Calculated properties

Formula, Space group, Case, Theory, Result
Si, -, "Bi–C defect pair (Bi_Si–C_Si), charge state 0, C_3v symmetry", RPBE at r2SCAN's lattice, "average C–Si bond length (3 bonds of the defect C, 64-site supercell, single k-point) 1.952 Å"
α-quartz SiO2, -, "C–Na defect pair (C_O–Na_i), C1-symmetric defect with net charge -1", PBEsol at r2SCAN's lattice, ⟨d(C–Si)⟩ over 3 Si neighbors of the defect C 1.754 Å
Si2N2O, "Cmc2_1, orthorhombic", "C–vacancy defect pair (C_N–V_O), C1-symmetric defect with net charge 0", DFT-r2SCAN, ⟨d(C–Si)⟩ over 3 Si neighbors of the defect C 1.827 Å; total magnetic moment (spin contribution) 1 μ_B